We ran PBEsol on HSE06 geometries on the Ru$_{i}$ defect in 4H-SiC (4H polytype, charge -1, spin 1/2, about C1 symmetry, nucleus: Si with 4 C at 1.76 to 1.90 Å, 3.81 Å from the atom with the most spin) (remark: the isotropic part lacks core polarization) and found that its A$_{iso}$(²⁹Si) is -32.4 MHz and its silicon-29 dipolar hyperfine coupling constant (A∥ − A$_{iso}$)/2 is -2.05 MHz.